First-principles data

We ran transition-state theory on optB88-vdW//r²SCAN+rVV10 on the reaction N-H* + Si(nPr)(OMe)3 → N-Si(nPr)(OMe)2* + MeOH (Si(nPr)(OMe)3 = trimethoxy(propyl)silane) on amorphous Si3N4 with 4.3 NH2 and 4.3 NH per nm² (1.16 nm² cell, gas at 10 Pa) (remark: not checked against measurements; its edge-sharing tetrahedra may be unusually reactive; one patch of a glass that a learned potential made; the slab has a lower form) and found that its Arrhenius activation energy for product desorption into the gas phase at 250 °C is 0.48 eV and its decadic logarithm of the rate constant for release of the gaseous product from the surface in s⁻¹ at 250 °C is 10.9.
When the reaction OMe* + BuSH → SBu* + MeOH (BuSH = butanethiol) on (101)-oriented α-cristobalite SiO2 capped with 4.9 OCH3 per nm² of surface (at a gas pressure of 10 Pa, in a 1.63 nm² simulation cell) is calculated with transition-state theory on optB88-vdW//r²SCAN+rVV10 (remark: not checked against measurements), the Arrhenius activation energy for product desorption into the gas phase at 250 °C is 0.36 eV and the decadic logarithm of the rate constant for release of the gaseous product from the surface in s⁻¹ at 250 °C is 12.1.
When the reaction O-H* + Hf(MeCp)2Me(OMe) → O-Hf(MeCp)2Me* + MeOH (Hf(MeCp)2Me(OMe) = methoxo(methyl)bis(methylcyclopentadienyl)hafnium) at a full inhibitor layer of bis(dimethylamino)dimethylsilane (bound by SiMe2(NMe2)2 + H* → SiC4H12N* + C2H7N; 1.7 per nm²) on amorphous HfO2 with 6.7 OH per 100 Å² of surface (at a gas pressure of 10 Pa, in a 1.19 nm² simulation cell) is calculated with transition-state theory on ωB97M-V//r²SCAN+rVV10 (remark: not checked against measurements; a product has no bond to the surface, and might desorb; a surface atom is drawn up, over an unknown barrier; one patch of a glass that a learned potential made; with estimated vibrations), the Arrhenius activation energy for product desorption into the gas phase at 250 °C is 0.98 eV and the decadic logarithm of the rate constant for release of the gaseous product from the surface in s⁻¹ at 250 °C is 6.3.
When the reaction C5H9O2* + H2O → tBuCOOH + OH* at a full inhibitor layer of pivalic acid (bound by tBuCOOH → C5H9O2* + ½ H2; 3.4 per nm²) on Cu(111) (clean surface) (at a gas pressure of 10 Pa, in a 1.48 nm² simulation cell) is calculated with transition-state theory on rev-vdW-DF2//r²SCAN+rVV10 (remark: r2SCAN+rVV10 missed its lab check on layers' densities and losses), the Arrhenius activation energy for product desorption into the gas phase at 250 °C is 0.72 eV and the decadic logarithm of the rate constant for release of the gaseous product from the surface in s⁻¹ at 250 °C is 10.9.
When the reaction OH* + EtOH → OEt* + H2O (EtOH = ethanol) on TiN(111) ending in a complete oxygen layer at the would-be nitrogen sites, with every third O atom bonded to H (at a gas pressure of 10 Pa, in a 0.93 nm² simulation cell) is calculated with transition-state theory on r²SCAN+rVV10 (remark: not checked against measurements), the Arrhenius activation energy for product desorption into the gas phase at 250 °C is 0.57 eV, the log10 of the frequency factor for desorption of the gaseous product in s⁻¹ at 250 °C is 15.8 and the decadic logarithm of the rate constant for release of the gaseous product from the surface in s⁻¹ at 250 °C is 10.3.
We ran transition-state theory on HSE06-D3(BJ)//r²SCAN+rVV10 on the reaction O-H* + AlMe3 → O-AlMe2* + CH4 (AlMe3 = trimethylaluminium) at a full inhibitor layer of acetic acid (bound by AcOH + OH* → C2H3O2* + H2O; 5.4 per nm²), less one molecule per cell, on amorphous Al2O3 with 7.2 OH per nm² (1.11 nm² cell, gas at 10 Pa) (remark: not checked against measurements; one patch of a glass that a learned potential made; the reference layer relaxed to a lower form; the slab has a lower form; with estimated vibrations) and found that its Arrhenius activation energy for product desorption into the gas phase at 250 °C is 0.02 eV and its decadic logarithm of the rate constant for release of the gaseous product from the surface in s⁻¹ at 250 °C is 12.9.
When the reaction Ru(dmbd)(CO)3 → Ru(dmbd)(CO)2* + CO (Ru(dmbd)(CO)3 = tricarbonyl(2,3-dimethylbutadiene)ruthenium) on Si(100) (2×1) reconstructed surface with every dimer atom capped by one Cl (at a gas pressure of 10 Pa, in a 1.18 nm² simulation cell) is calculated with transition-state theory on HSE06-D3(BJ)//r²SCAN+rVV10 (remark: not checked against measurements), the Arrhenius activation energy for product desorption into the gas phase at 250 °C is 0.09 eV and the decadic logarithm of the rate constant for release of the gaseous product from the surface in s⁻¹ at 250 °C is 12.6.
When the reaction Si-H* + HfCl4 → Si-Cl* + HfHCl3 on H-covered Si0.5Ge0.5(100)-(2×1) in which both atoms of every dimer carry one H each (at a gas pressure of 10 Pa, in a 1.22 nm² simulation cell) is calculated with transition-state theory on optB88-vdW//r²SCAN+rVV10 (remark: not checked against measurements; one random arrangement of the alloy), the Arrhenius activation energy for product desorption into the gas phase at 250 °C is 0.56 eV and the decadic logarithm of the rate constant for release of the gaseous product from the surface in s⁻¹ at 250 °C is 11.9.
When the reaction C4H12NOSi* + H* → C4H13NOSi at a full inhibitor layer of bis(dimethylamino)dimethylsilane (bound by SiMe2(NMe2)2 + H* → SiC4H12N* + C2H7N; 1.4 per nm²) on model native oxide of Cu: Cu2O(100), bridging OH coverage 5.6 per nm² (1.43 nm² surface unit cell) is calculated with transition-state theory on optB88-vdW//r²SCAN+rVV10 (remark: r2SCAN+rVV10 missed its lab check on layers' densities and losses; its electronic state is in doubt), the Arrhenius activation energy for product desorption into the gas phase at 250 °C is 1.51 eV and the decadic logarithm of the rate constant for release of the gaseous product from the surface in s⁻¹ at 250 °C is 5.2.
We ran transition-state theory on ωB97M-V//r²SCAN+rVV10 on the reaction OH* + aniline → NHPh* + H2O on OH-passivated 4H-SiC(0001) (one Si–OH bond per topmost Si) (at a gas pressure of 10 Pa, in a 0.98 nm² simulation cell) (remark: not checked against measurements; on the hexagonally stacked one of this polytype's two terraces; with estimated vibrations) and found that its Arrhenius activation energy for product desorption into the gas phase at 250 °C is 0.41 eV and its decadic logarithm of the rate constant for release of the gaseous product from the surface in s⁻¹ at 250 °C is 12.5.
When the reaction OH* + H2 → H* + H2O on amorphous MoO3 with 4.1 OH per nm² (a model of molybdenum's native oxide) (1.46 nm² cell, gas at 10 Pa) is calculated with transition-state theory on HSE06-D3(BJ)//r²SCAN+rVV10 (remark: not checked against measurements; one patch of a glass that a learned potential made; other bonds change too), the Arrhenius activation energy for product desorption into the gas phase at 250 °C is 0.84 eV and the decadic logarithm of the rate constant for release of the gaseous product from the surface in s⁻¹ at 250 °C is 8.8.
We ran transition-state theory on r²SCAN+rVV10 on the reaction O-H* + Ru(EtCp)2 → O-Ru(EtCp)* + EtCpH (Ru(EtCp)2 = bis(ethylcyclopentadienyl)ruthenium) at a full inhibitor layer of aniline (bound by aniline + OH* → C6H6N* + H2O; 2.7 per nm²), less one molecule per cell, on amorphous TiO2 with 4.1 OH per 100 Å² of surface (at a gas pressure of 10 Pa, in a 1.46 nm² simulation cell) (remark: not checked against measurements; one patch of a glass that a learned potential made; the separated products may be too high; with estimated vibrations) and found that its Arrhenius activation energy for product desorption into the gas phase at 250 °C is 0.96 eV, its log10 of the frequency factor for desorption of the gaseous product in s⁻¹ at 250 °C is 18.3 and its decadic logarithm of the rate constant for release of the gaseous product from the surface in s⁻¹ at 250 °C is 9.0.
When the reaction O-H* + MoF6 → O-MoF5* + HF on NH2/OH/NH-terminated amorphous Si2N2O (1.7, 3.4 and 3.4 groups/nm², respectively) (at a gas pressure of 10 Pa, in a 1.18 nm² simulation cell) is calculated with transition-state theory on r²SCAN+rVV10 (remark: not checked against measurements; its edge-sharing tetrahedra may be unusually reactive; one patch of a glass that a learned potential made; the slab has a lower form), the Arrhenius activation energy for product desorption into the gas phase at 250 °C is 0.55 eV, the log10 of the frequency factor for desorption of the gaseous product in s⁻¹ at 250 °C is 15.9 and the decadic logarithm of the rate constant for release of the gaseous product from the surface in s⁻¹ at 250 °C is 10.5.
We ran transition-state theory on ωB97M-V//r²SCAN+rVV10 on the reaction C2H3O2* + H2 → AcOH + H* at a full inhibitor layer of acetic acid (bound by AcOH + OH* → C2H3O2* + H2O; 4.5 per nm²) on m-ZrO2(-111) hydroxylated with 4.5 bridging OH nm⁻² (at a gas pressure of 10 Pa, in a 1.33 nm² simulation cell) (remark: r2SCAN+rVV10 missed its lab check on layers' densities and losses; with estimated vibrations) and found that its Arrhenius activation energy for product desorption into the gas phase at 250 °C is 1.30 eV and its decadic logarithm of the rate constant for release of the gaseous product from the surface in s⁻¹ at 250 °C is 5.2.
When the reaction N-H* + HfCp2Me2 → N-Hf(C5H5)2Me* + CH4 (HfCp2Me2 = bis(cyclopentadienyl)dimethylhafnium) on NH2/NH3-terminated AlN(0001), with NH2 on 3/4 and NH3 on 1/4 of the topmost Al atoms (at a gas pressure of 10 Pa, in a 1.00 nm² simulation cell) is calculated with transition-state theory on optB88-vdW//r²SCAN+rVV10 (remark: not checked against measurements; the polar slab has an unscreened field; with estimated vibrations), the Arrhenius activation energy for product desorption into the gas phase at 250 °C is 0.28 eV and the decadic logarithm of the rate constant for release of the gaseous product from the surface in s⁻¹ at 250 °C is 11.5.
We ran transition-state theory on HSE06-D3(BJ)//r²SCAN+rVV10 on the reaction C4H12NOSi* + H2 → C4H13NOSi + H* at a full inhibitor layer of bis(dimethylamino)dimethylsilane (bound by SiMe2(NMe2)2 + H* → SiC4H12N* + C2H7N; 3.1 per nm²) on amorphous Ta2O5 with 4.7 OH per nm² (1.27 nm² cell, gas at 10 Pa) (remark: r2SCAN+rVV10 missed its lab check on layers' densities and losses; one patch of a glass that a learned potential made; the slab has a lower form; with estimated vibrations) and found that its Arrhenius activation energy for product desorption into the gas phase at 250 °C is 0.93 eV and its decadic logarithm of the rate constant for release of the gaseous product from the surface in s⁻¹ at 250 °C is 10.6.